First-principles data

In2 Ni3 Pd2 (C2/m, no. 12), [100]–[010] shear strain: +3% / r²SCAN / average DOS within approximately ±0.2 eV of the Fermi level: 0.668 states/eV per atom / total energy per atom referenced to zero strain: 2.551 meV per atom / tangential stress: 1.922 GPa